Simulation summary

r²SCAN predicts that a freestanding 0.72 nm (100) film of AlNi (Pm3̄m, cubic) (5 atomic layers, both faces Al-terminated, 300 K, current along [010]) (remark: not checked against measurements; magnetic here, unlike the bulk, perhaps spuriously; another spin state competes) has a ballistic conductance per unit width for a Fermi level shift of +0.1 eV of 10.7 G₀/nm.
r²SCAN gives a free-standing 0.46 nm thick (0001) film of Ti (P63/mmc) (2 atomic layers, 300 K, current along [1-100]) (remark: not checked against measurements; magnetic here, unlike the bulk, perhaps spuriously) a ballistic conductance per unit width for a Fermi level shift of -0.2 eV of 3.08 G₀/nm, a ballistic conductance per unit width for a Fermi level shift of -0.1 eV of 2.38 G₀/nm, a ballistic conductance per unit width for a Fermi level shift of +0.1 eV of 2.70 G₀/nm and a ballistic conductance per unit width for a Fermi level shift of +0.2 eV of 2.90 G₀/nm.
r²SCAN gives a freestanding 1.49 nm (110) film of Al₂Au (Fm3̄m, cubic) (7 atomic layers, 300 K, current along [001]) (remark: not checked against measurements) a ballistic conductance per unit width of 12.3 G₀/nm, a ballistic conductance per unit cross-sectional area of 0.640 ×10¹⁵ S/m², a ballistic conductance per unit area relative to bulk of 0.872 and a ratio of electrical conductivity to that of the bulk for a common constant relaxation time of 0.617.
r²SCAN gives a freestanding 1.1 nm (001) film of ZrSi₂ (Cmcm, orthorhombic) (6 atomic layers, 300 K, current along [1-10]) (remark: not checked against measurements) a ballistic conductance per unit width of 3.85 G₀/nm, a ballistic conductance per unit cross-sectional area of 0.271 ×10¹⁵ S/m², a ballistic conductance per unit area relative to bulk of 1.20 and a ratio of electrical conductivity to that of the bulk for a common constant relaxation time of 1.27.
PBEsol + non-self-consistent spin-orbit coupling on rescaled r2SCAN geometries gives a free-standing 1.22 nm thick (100) film of PtAl (P213) (10 atomic layers, both faces Al/Pt-terminated and cut 0.92 Å above the next Al/Pt layer, with 4.2 Cl atoms/nm² adsorbed in an ordered layer on the top face, 300 K, current along the more conductive in-plane <100> axis) (remark: not checked against measurements) a ballistic conductance per unit width of 3.97 G₀/nm, a ballistic conductance per unit cross-sectional area of 0.253 ×10¹⁵ S/m², a ballistic conductance per unit area relative to bulk of 1.28, a ratio of electrical conductivity to that of the bulk for a common constant relaxation time of 1.07 and a ballistic conductance normalized to the clean-film value in the same crystallographic direction of 0.854.
r²SCAN predicts that a freestanding 1.9 nm (101̄0) film of Al₃Pd₂ (P3̄m1, trigonal) (16 atomic layers, both faces Al-terminated, 300 K, current along [1-210]) (remark: not checked against measurements) has a ballistic conductance per unit width for a Fermi level shift of -0.2 eV of 11.4 G₀/nm, a ballistic conductance per unit width for a Fermi level shift of -0.1 eV of 11.2 G₀/nm, a ballistic conductance per unit width for a Fermi level shift of +0.1 eV of 11.0 G₀/nm and a ballistic conductance per unit width for a Fermi level shift of +0.2 eV of 12.7 G₀/nm.
PBEsol on rescaled r2SCAN geometries predicts that a free-standing 1.68 nm thick (10-10) film of Pd2Si (P-62m) (21 atomic layers, both faces Pd-terminated and cut 0.34 Å above the next Si layer, 300 K, current along [1-210]) (remark: not checked against measurements) has a ballistic conductance per unit width for a Fermi level shift of -0.2 eV of 7.80 G₀/nm, a ballistic conductance per unit width for a Fermi level shift of -0.1 eV of 6.18 G₀/nm, a ballistic conductance per unit width for a Fermi level shift of +0.1 eV of 5.90 G₀/nm and a ballistic conductance per unit width for a Fermi level shift of +0.2 eV of 6.46 G₀/nm.
RPBE on rescaled r2SCAN geometries gives a freestanding 0.41 nm (112) film of Pt₂Si (I4/mmm, tetragonal) (2 atomic layers, 300 K, current along [11-1]) (remark: not checked against measurements) a ballistic conductance per unit width for a Fermi level shift of -0.2 eV of 6.05 G₀/nm, a ballistic conductance per unit width for a Fermi level shift of -0.1 eV of 5.73 G₀/nm, a ballistic conductance per unit width for a Fermi level shift of +0.1 eV of 5.93 G₀/nm and a ballistic conductance per unit width for a Fermi level shift of +0.2 eV of 5.77 G₀/nm.
r²SCAN predicts that a freestanding 0.49 nm (111) film of AlSc (Pm3̄m, cubic) (5 atomic layers, both faces Al-terminated, 300 K, current along [10-1]) (remark: not checked against measurements; partly reconstructed from the ideal cut; magnetic here, unlike the bulk, perhaps spuriously; functionals differ widely on its moments) has a ballistic conductance per unit width of 2.64 G₀/nm, a ballistic conductance per unit cross-sectional area of 0.421 ×10¹⁵ S/m², a ballistic conductance per unit area relative to bulk of 1.09, a ratio of electrical conductivity to that of the bulk for a common constant relaxation time of 0.704 and a G↑/(G↑ + G↓) in the ballistic limit (↑ = majority spin) of 45 %.
RPBE on rescaled r2SCAN geometries gives a freestanding 0.63 nm (100) film of AlCu₃ (Pmmn, orthorhombic) (with the a axis shorter than b, 3 atomic layers, 300 K, current along [001]) (remark: not checked against measurements) a ballistic conductance per unit width of 7.89 G₀/nm, a ballistic conductance per unit cross-sectional area of 0.951 ×10¹⁵ S/m², a ballistic conductance per unit area relative to bulk of 1.02 and a ratio of electrical conductivity to that of the bulk for a common constant relaxation time of 0.990.
r²SCAN predicts that a freestanding 0.69 nm (100) film of NbAs (I4₁md, tetragonal) (4 atomic layers, with 2.4 F atoms/nm² adsorbed in an ordered layer on the top face, 300 K, current along [010]) (remark: not checked against measurements; a slightly lower magnetic state may exist) has a ballistic conductance per unit width for a Fermi level shift of -0.2 eV of 3.68 G₀/nm, a ballistic conductance per unit width for a Fermi level shift of -0.1 eV of 2.77 G₀/nm, a ballistic conductance per unit width for a Fermi level shift of +0.1 eV of 3.22 G₀/nm and a ballistic conductance per unit width for a Fermi level shift of +0.2 eV of 3.17 G₀/nm.
RPBE on rescaled r2SCAN geometries predicts that a free-standing 0.68 nm thick (11-20) film of Ru (P63/mmc) (5 atomic layers, with 5 H atoms/nm² adsorbed in an ordered layer on the top face, 300 K, current along [0001]) (remark: not checked against measurements; functionals differ widely on its moments) has a ballistic conductance per unit width of 8.07 G₀/nm, a ballistic conductance per unit cross-sectional area of 0.914 ×10¹⁵ S/m², a ballistic conductance per unit area relative to bulk of 0.554, a ratio of electrical conductivity to that of the bulk for a common constant relaxation time of 0.235, a G↑/(G↑ + G↓) in the ballistic limit (↑ = majority spin) of 49 % and a ballistic conductance normalized to the clean-film value in the same crystallographic direction of 0.680.
r²SCAN predicts that a freestanding 0.8 nm (100) film of Al₂Cu (I4/mcm, tetragonal) (8 atomic layers, both faces Al-terminated and cut 1.09 Å above the next Al layer, with 3.5 O atoms/nm² adsorbed in an ordered layer on the top face, 300 K, current along [010]) (remark: not checked against measurements; partly reconstructed from the ideal cut) has a ballistic conductance per unit width of 5.69 G₀/nm, a ballistic conductance per unit cross-sectional area of 0.551 ×10¹⁵ S/m², a ballistic conductance per unit area relative to bulk of 0.594, a ratio of electrical conductivity to that of the bulk for a common constant relaxation time of 0.478 and a ballistic conductance normalized to the clean-film value in the same crystallographic direction of 0.730.
r²SCAN gives a freestanding 1.21 nm (110) film of Rh (Fm3̄m, cubic) (9 atomic layers, with 9.8 N atoms/nm² adsorbed in an ordered layer on the top face, 300 K, current along [1-10]) (remark: not checked against measurements; magnetic here, unlike the bulk, perhaps spuriously; functionals differ widely on its moments) a ballistic conductance per unit width for a Fermi level shift of -0.2 eV of 24.6 G₀/nm, a ballistic conductance per unit width for a Fermi level shift of -0.1 eV of 23.0 G₀/nm, a ballistic conductance per unit width for a Fermi level shift of +0.1 eV of 22.5 G₀/nm and a ballistic conductance per unit width for a Fermi level shift of +0.2 eV of 21.5 G₀/nm.
PBEsol + non-self-consistent spin-orbit coupling on rescaled r2SCAN geometries predicts that a freestanding 3.14 nm (001) film of IrSi (Pnma, orthorhombic) (40 atomic layers, both faces Si-terminated and cut 0.89 Å above the next Ir layer, 300 K, current along [100]) (remark: not checked against measurements) has a ballistic conductance per unit width for a Fermi level shift of -0.2 eV of 7.71 G₀/nm, a ballistic conductance per unit width for a Fermi level shift of -0.1 eV of 6.71 G₀/nm, a ballistic conductance per unit width for a Fermi level shift of +0.1 eV of 5.63 G₀/nm and a ballistic conductance per unit width for a Fermi level shift of +0.2 eV of 5.54 G₀/nm.
RPBE on rescaled r2SCAN geometries gives a freestanding 1.05 nm (101̄1) film of Re (P6₃/mmc, hexagonal) (10 atomic layers, both faces Re-terminated and cut 0.35 Å above the next layer, 300 K, current along [1-210]) (remark: not checked against measurements) a ballistic conductance per unit width of 14.9 G₀/nm, a ballistic conductance per unit cross-sectional area of 1.09 ×10¹⁵ S/m², a ballistic conductance per unit area relative to bulk of 0.990 and a ratio of electrical conductivity to that of the bulk for a common constant relaxation time of 0.775.
RPBE on rescaled r2SCAN geometries gives a freestanding 0.18 nm (100) film of Mo₃Si (Pm3̄n, cubic) (1 atomic layer, both faces Mo/Si-terminated, 300 K, current along the less conductive in-plane <100> axis) (remark: not checked against measurements; partly reconstructed from the ideal cut; functionals differ widely on its moments; very sensitive to the Fermi level) a ballistic conductance per unit width for a Fermi level shift of -0.2 eV of 1.22 G₀/nm, a ballistic conductance per unit width for a Fermi level shift of -0.1 eV of 0.621 G₀/nm, a ballistic conductance per unit width for a Fermi level shift of +0.1 eV of 1.00 G₀/nm and a ballistic conductance per unit width for a Fermi level shift of +0.2 eV of 2.32 G₀/nm.
r²SCAN gives a freestanding 0.71 nm (111) film of Au (Fm3̄m, cubic) (3 atomic layers, with 6.8 Cl atoms/nm² adsorbed in an ordered layer on the top face, 300 K, current along [1-21]) (remark: not checked against measurements; the adsorbed atoms are so close that they probably repel and overlap) a ballistic conductance per unit width for a Fermi level shift of -0.2 eV of 7.23 G₀/nm, a ballistic conductance per unit width for a Fermi level shift of -0.1 eV of 7.42 G₀/nm, a ballistic conductance per unit width for a Fermi level shift of +0.1 eV of 6.72 G₀/nm and a ballistic conductance per unit width for a Fermi level shift of +0.2 eV of 6.70 G₀/nm.
PBEsol on rescaled r2SCAN geometries predicts that a freestanding 2.88 nm (101) film of TiAl₃ (I4/mmm, tetragonal) (D022 structure, 33 atomic layers, both faces Al-terminated and cut 0.87 Å above the next Al layer, 300 K, current along [010]) (remark: not checked against measurements) has a ballistic conductance per unit width for a Fermi level shift of -0.2 eV of 19.7 G₀/nm, a ballistic conductance per unit width for a Fermi level shift of -0.1 eV of 18.2 G₀/nm, a ballistic conductance per unit width for a Fermi level shift of +0.1 eV of 15.0 G₀/nm and a ballistic conductance per unit width for a Fermi level shift of +0.2 eV of 12.9 G₀/nm.
r²SCAN gives a freestanding 2.4 nm (111) film of ScAl₂ (Fd3̄m, cubic) (21 atomic layers, both faces Al-terminated and cut 1.64 Å above the next Sc layer, 300 K, current along [1-21]) (remark: not checked against measurements) a ballistic conductance per unit width of 13.5 G₀/nm, a ballistic conductance per unit cross-sectional area of 0.436 ×10¹⁵ S/m², a ballistic conductance per unit area relative to bulk of 0.796 and a ratio of electrical conductivity to that of the bulk for a common constant relaxation time of 0.629.
PBEsol on rescaled r2SCAN geometries predicts that a freestanding 0.62 nm (010) film of TiSi₂ (Fddd, orthorhombic) (with a the shortest axis and c the longest, 9 atomic layers, both faces Si-terminated and cut 0.72 Å above the next Ti layer, with 4.9 H atoms/nm² adsorbed in an ordered layer on the top face, 300 K, current along [10-1]) (remark: not checked against measurements) has a ballistic conductance per unit width for a Fermi level shift of -0.2 eV of 3.26 G₀/nm, a ballistic conductance per unit width for a Fermi level shift of -0.1 eV of 2.82 G₀/nm, a ballistic conductance per unit width for a Fermi level shift of +0.1 eV of 2.89 G₀/nm and a ballistic conductance per unit width for a Fermi level shift of +0.2 eV of 4.03 G₀/nm.
r²SCAN gives a freestanding 1.13 nm (101̄0) film of VSi₂ (P6₂22, hexagonal) (17 atomic layers, both faces Si-terminated and cut 0.64 Å above the next Si layer, 300 K, current along [1-210]) (remark: not checked against measurements; magnetic here, unlike the bulk, perhaps spuriously; functionals differ widely on its moments) a ballistic conductance per unit width for a Fermi level shift of -0.2 eV of 4.41 G₀/nm, a ballistic conductance per unit width for a Fermi level shift of -0.1 eV of 3.97 G₀/nm, a ballistic conductance per unit width for a Fermi level shift of +0.1 eV of 4.85 G₀/nm and a ballistic conductance per unit width for a Fermi level shift of +0.2 eV of 5.00 G₀/nm.
RPBE on rescaled r2SCAN geometries predicts that a freestanding 1.17 nm (001) film of TaAs (I4₁md, tetragonal) (8 atomic layers, unlike faces with the top one Ta-terminated, with 8.4 H atoms/nm² adsorbed in an ordered layer on the top face, 300 K, current along the more conductive in-plane <100> axis) (remark: not checked against measurements) has a ballistic conductance per unit width for a Fermi level shift of -0.2 eV of 7.97 G₀/nm, a ballistic conductance per unit width for a Fermi level shift of -0.1 eV of 8.10 G₀/nm, a ballistic conductance per unit width for a Fermi level shift of +0.1 eV of 5.26 G₀/nm and a ballistic conductance per unit width for a Fermi level shift of +0.2 eV of 4.30 G₀/nm.
PBEsol + non-self-consistent spin-orbit coupling on rescaled r2SCAN geometries gives a freestanding 0.65 nm (0001) film of Os (P6₃/mmc, hexagonal) (3 atomic layers, with 7.7 F atoms/nm² adsorbed in an ordered layer on the top face, 300 K, current along [1-100]) (remark: not checked against measurements) a ballistic conductance per unit width of 9.09 G₀/nm, a ballistic conductance per unit cross-sectional area of 1.09 ×10¹⁵ S/m², a ballistic conductance per unit area relative to bulk of 0.999, a ratio of electrical conductivity to that of the bulk for a common constant relaxation time of 0.871 and a ballistic conductance normalized to the clean-film value in the same crystallographic direction of 0.749.